[r2SCAN+rVV10 with HSE06 band edges] rhombohedral ZnGeO₃(0001) deposited on hexagonal WSe₂(0001): valence band offset Ev(ZnGeO₃) − Ev(WSe₂) = -2.29 eV, conduction band offset Ec(ZnGeO₃) − Ec(WSe₂) = 0.754 eV